Formula & Case & Method & Remark & Result \\
\hline
clean (2×1)-reconstructed Si0.75Ge0.25(001) under −1.0% epitaxial strain, matched to Si & reaction BH3(g) → BH2* + H* (dissociative adsorption; BH2 goes to the Ge atom and H to the Si atom) at the two atoms of one dimer (bare Si and bare Ge), in-plane supercell area 2.36 nm² & r2SCAN+rVV10 & not checked against measurements; one random arrangement of the alloy & adsorption energy before reaction (negative if bound) -1.84 eV \\
Si0.5Ge0.5(100), with OH on each dimer's Si and H on its Ge, on alternate sides of the row & etch step (*Ge)2(*GeH)Si(OH) + HBr(g) → (*Ge)2(*GeH)SiBr + H2O(g) (HBr replacing OH), at the Si that starts bonded to O at 1.66, Ge at 2.39, Ge at 2.39 and Ge at 2.46 Å, whose 1.66 Å bond breaks, 1.22 nm² cell & HSE06-D3(BJ)//r2SCAN+rVV10 & not checked against measurements; one random arrangement of the alloy & adsorption energy before reaction (negative if bound) -0.47 eV; reaction energy (from the separated reactants to the separated products) -0.43 eV; reaction energy (from the separated reactants to the adsorbed products, before desorption) -0.82 eV; desorption energy of the gaseous product 0.39 eV \\
hydroxylated cubic bixbyite In2O3(111) with 3.4 bridging OH groups per nm² & reaction O-H* + ZnCl2 → O-ZnCl* + HCl (first ligand exchange), in-plane supercell area 1.78 nm² & rev-vdW-DF2//r2SCAN+rVV10 & not checked against measurements & adsorption energy before reaction (negative if bound) -1.94 eV; reaction energy (from the separated reactants to the separated products) 0.06 eV; reaction energy (from the separated reactants to the adsorbed products, before desorption) -0.26 eV; desorption energy of the gaseous product 0.32 eV \\
Si(100)-(2×1):H, one H per surface dimer atom & reaction Si-H* + HfCl4 → Si-HfCl3* + HCl (ligand exchange on a hydrogen-ended surface), in-plane supercell area 1.18 nm² & rev-vdW-DF2//r2SCAN+rVV10 & not checked against measurements & adsorption energy before reaction (negative if bound) -0.42 eV; reaction energy (from the separated reactants to the separated products) 1.35 eV; reaction energy (from the separated reactants to the adsorbed products, before desorption) 1.01 eV; desorption energy of the gaseous product 0.34 eV \\
α-cristobalite SiO2(101) terminated by 4.9 non-geminal single silanol groups per nm² & reaction Hf-O-H* + LaCp3 → Hf-O-La(C5H5)2* + CpH (next cycle's ligand exchange; following O-H* + HfCl4 → O-HfCl3* + HCl and then O-HfCl3* + H2O → O-HfCl2(OH)* + HCl and then O-HfCl2(OH)* + H2O → O-HfCl(OH)2* + HCl and then O-HfCl(OH)2* + H2O → O-Hf(OH)3* + HCl; the grafted Hf is bonded to one O and one OH of the surface), in-plane supercell area 1.63 nm² & HSE06-D3(BJ)//r2SCAN+rVV10 & not checked against measurements & adsorption energy before reaction (negative if bound) -1.53 eV; reaction energy (from the separated reactants to the separated products) -0.37 eV; reaction energy (from the separated reactants to the separated products, at the best site found) -0.75 eV; reaction energy (from the separated reactants to the adsorbed products, before desorption) -1.33 eV; desorption energy of the gaseous product 0.96 eV \\
uncovered GaN (10-10) crystal face & etch step *NH + HF(g) → F (on 1 Ga) + *NH-H (HF splitting its H-F bond; once the site has reacted with 1 HF), A_cell = 0.99 nm² & r2SCAN+rVV10 & not checked against measurements & adsorption energy before reaction (negative if bound) -1.27 eV; reaction energy (from the separated reactants to the product) -1.43 eV \\
Ge0.875Sn0.125(001) 2×1 surface with spectator H adatoms away from the reaction site, its in-plane lattice fixed to that of Ge (−1.9% strain) & reaction Ge2H6(g) → GeH3* + GeH3* (dissociative adsorption) at the two atoms of one dimer (bare Ge and bare Ge), in-plane supercell area 2.56 nm² & rev-vdW-DF2//r2SCAN+rVV10 & not checked against measurements; one random arrangement of the alloy & adsorption energy before reaction (negative if bound) -0.47 eV; reaction energy (from the separated reactants to the product) -1.62 eV \\
amorphous Si2N2O with 1.7 NH2, 3.4 OH and 3.4 NH per nm² & reaction NH2* + aniline → NHPh* + NH3 (surface group's replacement), 1.18 nm² cell & r2SCAN+rVV10 & not checked against measurements; one patch of a glass that a learned potential made & adsorption energy before reaction (negative if bound) -0.87 eV; reaction energy (from the separated reactants to the separated products, at the best site found) -0.31 eV \\
hydroxylated β-Ga2O3(010), with 5.8 terminal OH and 5.8 bridging OH per nm² & reaction O-H* + GaEt3 → O-GaEt2* + C2H6 (first ligand exchange), 1.37 nm² cell & ωB97M-V//r2SCAN+rVV10 & not checked against measurements & adsorption energy before reaction (negative if bound) -1.32 eV; reaction energy (from the separated reactants to the separated products) -1.81 eV; reaction energy (from the separated reactants to the separated products, at the best site found) -2.25 eV; reaction energy (from the separated reactants to the adsorbed products, before desorption) -2.12 eV; desorption energy of the gaseous product 0.31 eV \\
fluorinated (-111)-oriented slab of monoclinic ZrO2 with 18.0 × 10¹⁴ fluorine atoms per cm² & ligand transfer F* + Si(CH3)4 → CH3* + SiF(CH3)3, which hands CH3 to a top Zr atom (originally bonded to 5 F and 3 O), 1.33 nm² slab cell & HSE06-D3(BJ)//r2SCAN+rVV10 & not checked against measurements; the starting site has a lower form; the surface is metastable, as it has a lower form & adsorption energy before reaction (negative if bound) -0.50 eV; reaction energy (from the separated reactants to the separated products, in the surface's lowest form found) 0.62 eV \\
clean silicon (001) surface with a 2×1 reconstruction & reaction SiH3CH3(g) → SiH2CH3* + H* (dissociative adsorption; SiH2CH3 goes to the Sn atom and H to the Si atom) at the two atoms of one dimer (bare Si and bare Sn), in-plane supercell area 2.36 nm² & r2SCAN+rVV10 & not checked against measurements & adsorption energy before reaction (negative if bound) -0.64 eV; reaction energy (from the separated reactants to the product, at the best site found) -1.76 eV \\
H-covered Ge(111) & reaction SiH2Cl2(g) + H* → SiH2Cl* + HCl(g) (exchange with a surface group; the two bonds swap partners) at a surface Ge atom, 1.25 nm² cell & rev-vdW-DF2//r2SCAN+rVV10 & not checked against measurements & adsorption energy before reaction (negative if bound) -0.20 eV; reaction energy (from the separated reactants to the separated products) 0.45 eV; reaction energy (from the separated reactants to the adsorbed products, before desorption) 0.25 eV; desorption energy of the gaseous product 0.20 eV \\
otherwise H-terminated Si(001)-(2×1) & reaction Ge2H6(g) → GeH3* + GeH3* (dissociative adsorption; GeH3 goes to the Si atom and GeH3 to the As atom) at the two atoms of one dimer (bare Si and bare As), in-plane supercell area 2.36 nm² & HSE06-D3(BJ)//r2SCAN+rVV10 with a ωB97M-V cluster correction & not checked against measurements & adsorption energy before reaction (negative if bound) -0.57 eV \\
fluorinated monoclinic HfO2(-111), with 18.3 F per nm² & ligand transfer F* + BCl3 → Cl* + BFCl2, which hands Cl to a top Hf atom (originally bonded to 5 F and 3 O; already with 1 Cl in place of as many F), 1.31 nm² cell & RPBE//r2SCAN+rVV10 & not checked against measurements; the starting surface has a lower form; the surface is metastable, as it has a lower form & adsorption energy before reaction (negative if bound) 0.35 eV \\
β-Si3N4(0001) with 6.0 NH2 and 6.0 NH per nm² & reaction Hf-N-H* + Ti(NMe2)4 → Hf-N-Ti(NMe2)3* + HNMe2 (next cycle's ligand exchange; following N-H* + HfCl4 → N-HfCl3* + HCl and then N-HfCl3* + NH3 → N-HfCl2(NH2)* + HCl and then N-HfCl2(NH2)* + NH3 → N-HfCl(NH2)2* + HCl and then N-HfCl(NH2)2* + NH3 → N-Hf(NH2)3* + HCl; the grafted Hf is bonded to one N and two NH2 of the surface), 1.50 nm² cell & RPBE//r2SCAN+rVV10 & not checked against measurements & adsorption energy before reaction (negative if bound) 1.20 eV; reaction energy (from the separated reactants to the separated products) 0.29 eV; reaction energy (from the separated reactants to the separated products, at the best site found) 0.40 eV; reaction energy (from the separated reactants to the adsorbed products, before desorption) 0.90 eV; desorption energy of the gaseous product -0.61 eV \\
AlN(10-10) surface with one NH2 bonded to each topmost Al atom and one H to each topmost N atom & reaction N-AlEt2* + H → N-AlEt(CH2CH2)* + H2 (hydrogen abstraction by a radical; following N-H* + AlEt3 → N-AlEt2* + C2H6; the grafted Al is bonded to one N and one NH2 of the surface), A_cell = 0.93 nm² & r2SCAN+rVV10 & not checked against measurements; no other adsorption site was searched & adsorption energy before reaction (negative if bound) -0.05 eV \\
monolayer MoS2 & etch step ClF3(g) → ClF2 (near the surface, with no covalent bond to it) + F (on 1 S), where the ClF2 is held as an anion (ClF3 breaking its Cl-F bond), 1.40 nm² cell & HSE06-D3(BJ)//r2SCAN+rVV10 & not checked against measurements & adsorption energy before reaction (negative if bound) -0.32 eV; reaction energy (from the separated reactants to the product) -0.36 eV \\
β-ZrF4(100) with one added ZrF4 unit & ligand transfer F* + SiCl4 → Cl* + SiFCl3, which hands Cl to the added Zr atom (originally bonded to 6 F), 1.54 nm² cell & HSE06-D3(BJ)//r2SCAN+rVV10 & not checked against measurements & adsorption energy before reaction (negative if bound) -0.53 eV; reaction energy (from the separated reactants to the separated products) -0.23 eV; reaction energy (from the separated reactants to the adsorbed products, before desorption) -0.78 eV; desorption energy of the gaseous product 0.55 eV \\
diamond(111), with one H on each top C atom & reaction C-H* + SiMe3(NMe2) → C-SiMe3* + HNMe2 (ligand exchange on a hydrogen-ended surface), in-plane supercell area 0.88 nm² & ωB97M-V//r2SCAN+rVV10 & not checked against measurements & adsorption energy before reaction (negative if bound) -0.60 eV; reaction energy (from the separated reactants to the separated products) 1.31 eV; reaction energy (from the separated reactants to the adsorbed products, before desorption) 0.89 eV; desorption energy of the gaseous product 0.42 eV \\
amorphous AlOF & ligand transfer F* + AlCl(CH3)2 → Cl* + AlF(CH3)2, which hands Cl to a top Al atom (originally bonded to 4 F and 2 O), 1.39 nm² cell & ωB97M-V//r2SCAN+rVV10 & not checked against measurements; one site of one small amorphous model; the starting site has a lower form & adsorption energy before reaction (negative if bound) -1.68 eV; reaction energy (from the separated reactants to the separated products) 0.21 eV; reaction energy (from the separated reactants to the adsorbed products, before desorption) -1.96 eV; desorption energy of the gaseous product 2.17 eV; reaction energy (from the separated reactants to the separated products, in the surface's lowest form found) 0.07 eV \\
H-passivated GaP(001) with a 2×2 reconstruction & reaction Mg(C5H5)2(g) + H* → MgC5H5* + C5H6(g) (exchange with a surface group; the molecule's C atom bonds to the surface group's H atom, and the rest of the molecule stays on the surface) at a surface P atom, one H per dimer, 1.18 nm² cell & HSE06-D3(BJ)//r2SCAN+rVV10 & not checked against measurements & adsorption energy before reaction (negative if bound) -0.96 eV; reaction energy (from the separated reactants to the separated products) -0.10 eV; reaction energy (from the separated reactants to the adsorbed products, before desorption) -0.60 eV; desorption energy of the gaseous product 0.50 eV \\
bare alpha-MoO3(010) & ligand transfer O* + CCl4 → O-CCl3* + Cl*, which hands Cl to a top Mo atom (originally bonded to 6 O), 1.29 nm² slab cell & HSE06-D3(BJ)//r2SCAN+rVV10 & not checked against measurements; the slab may be too thin & adsorption energy before reaction (negative if bound) -0.33 eV; reaction energy (from the separated reactants to the product) 0.27 eV \\
Ir(111), with a quarter layer of O in fcc hollows (2×2) & reaction RuCp2 → Ru(C5H5)* + C5H5* (dissociative adsorption), in-plane supercell area 1.02 nm² & rev-vdW-DF2//r2SCAN+rVV10 & not checked against measurements & adsorption energy before reaction (negative if bound) -0.31 eV; reaction energy (from the separated reactants to the product) -0.65 eV; reaction energy (from the separated reactants to the product, at the best site found) -2.24 eV \\
W(110) clean surface & reaction SiH4 → SiH3* + H* (dissociative adsorption), in-plane supercell area 1.13 nm² & RPBE//r2SCAN+rVV10 & not checked against measurements & adsorption energy before reaction (negative if bound) -2.06 eV; reaction energy (from the separated reactants to the product) -2.38 eV \\